Within HISS, (V_N + O) near the interface of polar-oriented GaN with overlying Si₃N₄ (1.4 Å into the amorphous Si3N4 from interface 2, the N face, (000-1), of GaN against Si3N4) (remark: one site in one model; not checked against measurements) is found to have an E_pass (vs. O₂ molecules, E_F at GaN midgap, exothermic if negative) of -5.26 eV and a passivation reaction energy (negative if exothermic) from H2O, releasing H2 (Fermi level at mid-gap of GaN) of -2.50 eV.